{"compound": "Au2O(SeO3)2", "space_group": "Pba2, #32", "system": "Cl_O, Wyckoff position 2a (0, 0, 0.69)", "method": "hybrid DFT (HSE06)", "transition level ε(+1/0) measured from the VBM [eV]": 1.97, "donor ionization energy (+1/0) [eV]": 1.02, "acceptor ionization energy (0/−1) [eV]": 2.29, "transition level ε(0/−1) measured down from the CBM [eV]": 0.70}
{"compound": "Ag2CdGeTe2Se2", "space_group": "C2, #5", "system": "Al_Ge", "method": "r2SCAN+rVV10 with HSE06 band edges", "acceptor ionization energy (0/−1) [eV]": 0.05, "transition level ε(0/−1) measured down from the CBM [eV]": 0.74}
{"compound": "wurtzite AlN", "system": "(Si_Al–N_i) defect complex", "method": "PBE0", "transition level ε(+2/+1) measured from the VBM [eV]": 1.69, "transition level ε(+1/0) measured from the VBM [eV]": 2.12}
{"compound": "SrMgB2O5", "space_group": "P2_1/c, #14", "system": "Be_B, on the 4e position, fractional coordinates 0.18, 0.09, 0.43", "method": "r2SCAN with HSE06 band edges", "transition level ε(+1/0) measured from the VBM [eV]": 0.94, "donor ionization energy (+1/0) [eV]": 5.69, "acceptor ionization energy (0/−1) [eV]": 1.63, "transition level ε(0/−1) measured down from the CBM [eV]": 5.00}